Within HSE06 on r²SCAN geometries, an O atom (bonded to 1 In and 2 Ga at 1.87 to 2.10 Å) in amorphous In-Ga-Zn oxide (In:Ga:Zn = 1:4:1) (defect-free, quenched sample 6) (remark: such values missed their lab check; a learned potential made the glass) is found to have a ¹⁷O quadrupolar coupling constant C_Q of 6.84 MHz.

Sc-terminated ScSi(010) with one Sc atom in the surface plane replaced by Zn (axes c < a < b) was studied in r²SCAN+rVV10 on rescaled rev-vdW-DF2 geometries (remark: the same calculation in rev-vdW-DF2 missed its lab check on pure metals), where its Zn-for-Sc substitution energy vs. solid zinc and scandium equals 2.17 eV and its energy of the impurity at this site relative to the same kind of site 4.8 Å deep (negative means more stable here) equals -0.74 eV.

A Ga atom (bonded to 4 O at 1.80 to 1.92 Å) (the higher in coupling of 2 such) in amorphous In-Ga-Zn oxide (In:Ga:Zn = 2:3:1) (defect-free, quenched sample 3) was studied in HSE06 on r²SCAN geometries (remark: such values missed their lab check; a learned potential made the glass), where its ⁷¹Ga quadrupolar coupling constant C_Q equals 23.3 MHz.

An O atom (neighbours Zn at 1.94 Å (which has 4 O), Zn at 2.05 Å (4 O), In at 2.16 Å (6 O), In at 2.33 Å (6 O)) in amorphous In-Zn oxide (In:Zn = 2:1) (defect-free, quenched sample 1, 1 eV broadening, energy scale calibrated to ZnO's measured peak) was studied in r²SCAN with a full core hole (remark: such values missed their lab check; a learned potential made the glass), where its onset energy of the oxygen K-edge NEXAFS spectrum at the 0.25 Mb level equals 531.78 eV, its normalized first moment of the O K-edge XAS spectrum over 528–548 eV equals 538.11 eV and its oxygen K-shell absorption peak energy E_p (only peak) equals 533.9 eV.

Within r²SCAN+rVV10//rev-vdW-DF2, loss of one F atom from adsorbed AlF2I to the surface, forming AlFI* and F*, on Al-terminated Ni2Al3(10-11) (remark: this method puts whole depositions too far uphill) is found to have a reaction energy for separately adsorbed reactants and products of 0.46 eV.

Fe_Zn in zinc(II) oxide (ZnO) (net spin 5 μB at charge +1 and 4 μB at charge 0) was studied in DD-r²SCAN + one-dimensional multiphonon theory with HSE06 coupling (remark: other routes probably dominate; such values missed their lab check badly, and real capture can be far faster), where its direct non-radiative multiphonon capture cross-section for electrons at 300 K, defect initially in charge state +1 equals 3.1e-18 cm².

Within HSE06 ΔSCF on r²SCAN geometries, a Ga atom (neighbours O at 1.77, 1.78 and 1.78 Å; nearest metal Ga at 3.05 Å; 2.4 Å from the defect) at an O vacancy (charge +2; the missing O was bonded to 1 In, 1 Ga and 1 Zn; nearest metals In at 2.1 Å, Ga at 2.4 Å, Zn at 2.7 Å, Ga at 3.6 Å and Ga at 3.7 Å) in a-InGaZnO4 (cooling rate 3 K/ps) (remark: not checked against measurements; a learned potential made the glass; includes a lasting rearrangement of the glass; without the cell's charged background, about 0.2 eV higher per unit of positive charge) is found to have a Ga 2p core-level binding energy shift relative to the Ga average in the defect-free film of 1.76 eV.

The (N_O + N_O) complex in bixbyite scandium(III) oxide (charge +2, C2 symmetry, local vibrational mode: the only one, mainly a stretch of N-N) was studied in r²SCAN (remark: its lab check passed, but had no case like this), where its harmonic vibrational wavenumber equals 1462 cm^-1 and its harmonic vibrational wavenumber after double ¹⁴N → ¹⁵N substitution of the defect's two N atoms equals 1413 cm^-1.

polar orthorhombic (Pca21) Hf0.5Zr0.5O2 with Mg on 6.25% of the cation sites and compensating vacancies on 3.12% of the O sites ((111) film at -2% biaxial strain, one quasi-random Hf15Zr15Mg2O62 cell) was studied in r²SCAN (remark: not checked against measurements), where its unit-cell dimension a equals 5.204 Å, its unit-cell edge b equals 5.032 Å and its c-axis lattice constant equals 5.052 Å.

An ordered monolayer of the carboxylic acid C7H6O2 (R-COOH → RCOO* + ½ H2, R = phenyl) on pristine RuAl(110) (3.19 molecules per nm², 2 per cell) was studied in r²SCAN+rVV10 on rev-vdW-DF2 geometries (remark: not checked against measurements; r2SCAN+rVV10's magnetism here may be an artefact; a carboxylate has bent over, and binds through its carbon too; a ring has leant over, and binds through its carbons), where its reaction energy per molecule relative to the uncoated surface and gas-phase molecules (negative = favorable) equals -1.95 eV.

Within r²SCAN+rVV10, Pca2₁ Hf0.75Zr0.25O2 with 6.25% Sc on cation sites, compensated by vacancies on 1.56% of O sites (stress-free, one quasi-random Hf23Zr7Sc2O63 cell, uniform polarization reversal through the tetragonal structure) (remark: this method missed its lab check; real films switch at far lower fields) is found to have an intrinsic coercive field for forward switching, from the steepest slope of the energy path of 13.5 MV/cm and an intrinsic coercive field for backward switching, from the steepest slope of the energy path of 13.2 MV/cm.

Within HSE06, the (Mg_In + Al_In) complex in bixbyite indium sesquioxide (space group Ia-3) (charge 0, spin 1/2, on the In site with 6 O at a mean 2.18 Å and the In site with 6 O at a mean 2.19 Å, about C1 symmetry, nucleus: In with 6 O at 2.12 to 2.26 Å, 2.26 Å from the atom with the most spin) (remark: a lower, rearranged state exists) is found to have a NQCC of ¹¹⁵In of -171 MHz, an EFG asymmetry parameter η of 0.38, a net unpaired spin inside the atomic Voronoi polyhedron of -0.007 electrons, a N_s↑ − N_s↓ in the atom's PAW sphere of -0.004 electrons and a p contribution to the site's PAW-sphere spin magnetisation of -0.005 electrons.

Within r²SCAN+rVV10 on rev-vdW-DF2 geometries, an ordered monolayer of the alcohol C4H10O (R-OH → RO* + H*, R = butyl, H* on a surface anion) on bare α-Al2O3(1-102) slab (2.74 molecules per nm², 2 per cell) (remark: not checked against measurements; protons moved, so the layer isn't quite the equation's product) is found to have a reaction energy per molecule relative to the uncoated surface and gas-phase molecules (negative = favorable) of -2.21 eV.

An O atom (bonded to O, and to N of the surface) of intact adsorbed O3 on aminated m-HfO2(001) surface with bridging NH2 and bridging OH coverages of 3.8 and 3.8 nm⁻², respectively (coverage 0.95 per nm²) was studied in r²SCAN ΔSCF on r²SCAN+rVV10 geometries (remark: not checked against measurements; the surface is metastable, as it has a lower form; at best metastable, as a reacted form is lower; a bond of the surface opens), where its initial-state contribution to the O 1s core-level shift relative to O bonded to O in gas-phase O3 equals -0.95 eV.

a shorted capacitor of polar (Pca21) Hf0.5Zr0.5O2 (001) on Ti-ended TiN(111) and under Al(111) (8 cation planes thick, ordered alloy, rock-salt TiN and fcc Al strained to fit the film, abrupt single-domain model, polarization counted from cubic fluorite, polarized toward the top interface, planes counted from the interface that the polarization points away from) was studied in r²SCAN+rVV10 (remark: not checked against measurements; the top electrode is strained by up to 6.9%; an electrode reconstructed), where its mean Bader charge per cation in cation plane 7 equals 2.67 e and its mean Bader charge per cation in cation plane 8 equals 2.28 e.

The reaction O-H* + TiCl4 → O-TiCl3* + HCl (first ligand exchange) on hydroxylated (110) face of rutile SnO2 with 4.7 terminal OH and 4.7 bridging OH per nm² (1.29 nm² cell) was studied in transition-state theory on r²SCAN+rVV10 (remark: this method missed its lab check on barriers; sensitive to the slab's thickness; the saddle may be that of another motion), where its base-10 logarithm of the rate constant (s⁻¹) at 100 °C, with an intermediate as the initial state equals 2.8, its base-10 logarithm of the rate constant (s⁻¹) at 200 °C, with an intermediate as the initial state equals 5.3, its base-10 logarithm of the rate constant (s⁻¹) at 300 °C, with an intermediate as the initial state equals 6.9 and its base-10 logarithm of the rate constant (s⁻¹) at 400 °C, with an intermediate as the initial state equals 8.1.

Within r²SCAN, an O atom (bonded to 3 Ga; 2.79 Å from the defect) at interstitial H (charge +1; as a hydroxyl; nearest metals Ga at 2.3 Å, Ga at 2.3 Å, Ga at 2.5 Å, Ga at 2.5 Å and Ga at 3.1 Å) in amorphous Ga2O3 (a-Ga2O3) (remark: such values missed their lab check; a learned potential made the glass) is found to have a ¹⁷O quadrupolar coupling constant C_Q of 5.95 MHz and an EFG asymmetry parameter η of 0.56.

Pd_Al in aluminium nitride (AlN) (charge -3, no free-carrier scattering, averaged over directions) was studied in PBEsol (partly with r²SCAN force constants) + T-matrix and Boltzmann transport (remark: the same calculation in r2SCAN missed its lab check on dopants that give free carriers; the defect's scattering is probably a little low; from a small supercell, whose images affect the defect strongly; rough, as an atom is too loosely held to be harmonic), where its 300 K lattice thermal conductivity at a defect density of 1E17 cm-3 equals 311 W/mK, its lattice thermal conductivity κ_L (300 K, 1e18 defects/cm³) equals 300 W/mK, its lattice thermal conductivity (LTC) with 1 × 10^19 defects/cm^3 at T = 300 K equals 235 W/mK, its lattice thermal conductivity κ_L (300 K, 1e20 defects/cm³) equals 97.3 W/mK and its κ_L at 300 K with 1 × 10²¹ defects/cm³ equals 23.4 W/mK.

Within r²SCAN, an O atom (bonded to 4 Zn; 3.32 Å from the defect) at an O vacancy (charge +2; the missing O was bonded to 5 Zn; nearest metals Zn at 2.3 Å, Zn at 2.3 Å, Zn at 2.4 Å, Zn at 2.6 Å and Zn at 2.7 Å) in amorphous GaZnO_x (Ga/Zn = 1/5) (remark: not checked against measurements; a learned potential made the glass; includes a lasting rearrangement of the glass; without the cell's charged background, about 0.2 eV higher per unit of positive charge; with the core hole its sign may differ) is found to have an initial-state O 1s binding energy relative to the average for oxygen in the defect-free film of 0.09 eV and a change in the atom's initial-state O 1s binding energy on introducing the defect of -0.01 eV.

CH3N(CH2)CH2CH2N(CH3)CH3 adsorbed on Al/Co-terminated CoAl(110) precovered with 4.4 AlCl per nm² (0.91 nm² cell) was studied in RPBE//rev-vdW-DF2 (remark: the same calculation in rev-vdW-DF2 missed its lab check on clean surfaces), where its formation energy E_f with respect to gaseous CH4, NH3 and H2 equals 8.14 eV and its ΔΔE_ads vs. clean surface (positive = weaker binding) equals 0.32 eV.

An In atom (bonded to 6 O; 3.62 Å from the defect) at interstitial H (charge +1; as a hydroxyl; nearest metals Zn at 2.5 Å, In at 2.8 Å, In at 2.9 Å, In at 3.0 Å and In at 3.0 Å) in amorphous oxide with a metal composition of In:Ga:Zn = 10:1:1 was studied in r²SCAN (remark: not checked against measurements; a learned potential made the glass; the structure isn't a minimum in HSE06; includes a lasting rearrangement of the glass; without the cell's charged background, about 0.2 eV higher per unit of positive charge; with the core hole its sign may differ), where its initial-state In 1s binding energy relative to the average for indium in the defect-free film equals -0.14 eV and its change in the atom's initial-state In 1s binding energy on introducing the defect equals 0.08 eV.

A Zn atom (with a share of the trapped electrons; neighbours O at 1.97, 2.05 and 2.22 Å; nearest metal Zn at 2.34 Å; 2.39 Å from the defect) at interstitial H (charge -1; as a hydroxyl; nearest metals Zn at 2.2 Å, Zn at 2.4 Å, Zn at 2.4 Å, Zn at 2.4 Å and Zn at 2.7 Å) in amorphous GaZnO_x (Ga/Zn = 1/2) was studied in LAK ΔSCF on r²SCAN geometries (remark: not checked against measurements; a learned potential made the glass; metals trap two of the electrons, and in HSE06 such forms are almost never as stable as charge +1; includes a lasting rearrangement of the glass; without the cell's charged background, about 0.2 eV higher per unit of positive charge), where its Zn 2p core-level binding energy shift relative to the Zn average in the defect-free film equals -0.42 eV.

A Ga atom (neighbours O at 1.83, 1.90 and 1.93 Å; H at 1.54 Å; nearest metal Zn at 2.82 Å; 1.54 Å from the defect) at an O vacancy holding one H (charge +1; as H on metal; the missing O was bonded to 1 In and 2 Ga; nearest metals Ga at 1.7 Å, In at 2.7 Å, Ga at 2.9 Å, Ga at 3.0 Å and Zn at 3.1 Å) in amorphous oxide with a metal composition of In:Ga:Zn = 1:2:1 was studied in r²SCAN ΔSCF (remark: not checked against measurements; a learned potential made the glass; without the cell's charged background, about 0.2 eV higher per unit of positive charge), where its Ga 2p core-level binding energy shift relative to the Ga average in the defect-free film equals -0.14 eV.

(111) cleavage with Mn replacing Cu atoms at the fracture plane in copper (Cu) (space group Fm-3m) (9.04 Mn per nm² or 1 per 2 primitive cells of the plane, neutral cell, cut between atomic planes 2.06 Å apart, with Mn on the relaxed surface after cleaving) was studied in r²SCAN, where its partial charge on manganese from Bader analysis equals 0.46 e, its minimum Mn-Mn distance equals 2.527 Å, its Mn height above the topmost host atom equals 0.21 Å and its atomic magnetic moment of manganese equals 3.81 μB.

Within RPBE + transition-state theory with a kT/h prefactor, a near-interface Si dangling bond with two O and one Si back-bonds at SiO2 on Si(111) (1.4 Å into the amorphous SiO2 from interface 1, total charge 0, reaction: Si-H + H2O → Si-OH + H2) (remark: one path at one site in one model; not checked against measurements) is found to have a log10 k_f (k_f in s⁻¹, ZPE-corrected) at 125 °C of -5.2, a log10 k_f (k_f in s⁻¹, ZPE-corrected) at 400 °C of 2.4, a common logarithm of the zero-point-corrected back-reaction rate in s⁻¹ at 125 °C of -11.7 and a common logarithm of the zero-point-corrected back-reaction rate in s⁻¹ at 400 °C of -1.4.

oxygen interstitial close to the amorphous Al2O3/amorphous InGaZn4O7 interface (0.1 Å into the amorphous Al2O3 from interface 1, bonded to 2 O at charge +2, bonded to 2 Al + 3 Zn at charge -2) was studied in TASK (remark: one site in one model; includes a wider rearrangement of the stack; the defect moves or rebonds away from this site; not converged with the cell's size; the same calculation in HSE06 missed its lab check), where its effective Hubbard correlation energy U of the defect at charge -1 equals 0.68 eV.

Within r²SCAN, a Ga atom (neighbours O at 1.87, 1.93, 1.96 and 2.05 Å; H at 1.63 Å; nearest metal Ga at 2.88 Å; 1.63 Å from the defect) at an O vacancy with one H 2.1 Å away (charge -1; as H on metal; the missing O was bonded to 3 Ga; the metals nearest to the vacant site are Ga at 1.5 Å, Ga at 1.7 Å, Ga at 2.5 Å, Ga at 3.5 Å and Zn at 3.5 Å) in amorphous GaZnO_x (Ga/Zn = 5/1) (remark: such values missed their lab check; a learned potential made the glass; metals trap two of the electrons) is found to have a ⁷¹Ga quadrupolar coupling constant C_Q of 11.6 MHz and an EFG asymmetry parameter η of 0.83.

Within PBEsol ΔSCF on r²SCAN+rVV10 geometries, an O atom (bonded to H and C) of intact adsorbed HCOOH on clean InP(110) surface (coverage 0.68 per nm²) (remark: not checked against measurements; less sure, as electrons probably drifted into a level that the hole pulls down) is found to have a ΔE_B(O 1s) referenced to gas-phase HCOOH (O bonded to H and C) of -2.01 eV.

the first transition state in the aqueous cleavage of the Si-C bond of Si(OH)F2-CH3 (a cluster model of a low-k organosilicate) by F⁻ with NH4⁺ (3 further explicit waters, etchant at 1 mol/L, its parts already together, associative path; at this point: Si-F forms) was studied in ωB97M-V/SMD//B3LYP-D4, where its Si(central)–C(leaving) Wiberg index equals 0.81, its intrinsic atomic orbital (IAO) charge on the Si center equals 1.91 e, its charge of the departing C atom in the intrinsic atomic orbital basis equals -0.94 e and its WBI(Si–F, forming) equals 0.19.

F migration toward the interior of Ti5Si3 at its Si/Ti-terminated (0001) facet (the most weakly bound atom of an adsorbed layer of 4.2 F atoms/nm² (2 per cell), with the others left on the surface, from its most stable site on the surface to that up to 2.15 Å deep) was studied in r²SCAN+rVV10 + harmonic transition-state theory on rescaled rev-vdW-DF2 geometries and vibrations (remark: not checked against measurements; the slab may have a lower magnetic state; the saddle leads to a state with another adatom moved), where its base-10 logarithm of the rate constant in s⁻¹ at 200 °C equals -5.6, its base-10 logarithm of the rate constant in s⁻¹ at 300 °C equals -2.4 and its base-10 logarithm of the rate constant in s⁻¹ at 400 °C equals -0.3.

the product complex of the gas-phase reaction Hf(CH3)2Cp2 + Si(OH)3(Si(OH)3) → Hf(Si(OH)3)(CH3)Cp2 + Si(OH)3(CH3) (singlet; second reactant: a molecular model of an oxygen vacancy, which is an Si-Si bond; surface modeled: silica) was studied in ωB97X-D3(BJ), where its hafnium–carbon distance for the bond that the reaction cleaves equals 6.95 Å, its Hf-C MBO (bond broken on reaction) equals 0.00, its length of the Si-Si bond cleaved in the reaction equals 4.08 Å, its Mayer bond order of the Si-Si bond cleaved in the reaction equals 0.00, its Hf-Si bond distance (bond that forms during the reaction) equals 2.71 Å and its Hf-Si Mayer bond order (bond formed by the reaction) equals 0.92.

P on the Co site at the Σ9 (221)[1-10] symmetric tilt GB in CaF₂-type CoSi2 (0.79 solute atoms per nm²) was studied in PBEsol + Landauer transport (remark: the same calculation in r2SCAN missed its lab check on pure metals' clean boundaries; the solute hardly binds there; the solute's site lies off the boundary plane; may not be converged), where its additional specific resistance due to the solute equals 0.080 fΩ m², its resistance–area product (RA) equals 1.97 fΩ m², its mean probability of electron backscattering at the interface equals 61.8 % and its Landauer conductance per unit area equals 0.3133 ×10¹⁵ S/m².